DFT results

Task: estimate the DFT-r2SCAN result for a (10-13)-oriented surface of Sc2Hf2Fe5Co3 [P-6m2].
Answer: specific surface energy 2.32 J m-2